Simulation summary

HSE06 run on MgZn3SSe3 in P3m1 (remark: doubtful: it includes the strain energy of another functional's geometry) finished: formation energy = -1.00 eV/atom
r2SCAN run on Ge2 Hf1 O8 Sn1 in C2/m, No. 12 finished: volume = 10.8 Å³/atom